First-principles data

CH2NCCH on η2-CuAl(001), Al/Cu termination, axes chosen so that b < c < a / r²SCAN+rVV10//rev-vdW-DF2 (remark: the same calculation in rev-vdW-DF2 missed its lab check on binding energies) / harmonic free energy of adsorption at 10 Pa (200 °C) -2.23 eV / harmonic free energy of adsorption at 10 Pa (300 °C) -1.94 eV / harmonic free energy of adsorption at 10 Pa (400 °C) -1.64 eV